HSE06+D3 gives t-barium tetrafluorostannate an enthalpy of formation of -3.24 eV per atom.
r2SCAN meta-GGA gives akimotoite (MgSiO3) (R-3) an enthalpy of formation of -2.96 eV per atom. In experiments on it, the formation enthalpy is -1509 kJ/mol (akimotoite, 298 K).
r2SCAN+rVV10 predicts that orthorhombic Ba₂Sr₃Cl₉ (Pmmn) has a mass density of 3.66 g/cm3, an energy above the lowest-energy combination of other phases of 68 meV per atom, an energy of cohesion of 4.38 eV per atom and a density of states at the Fermi level of 0.42 per eV per atom.
HSE06 hybrid DFT gives monoclinic PaOF₃ (Cm) a calculated band gap of 5.01 eV.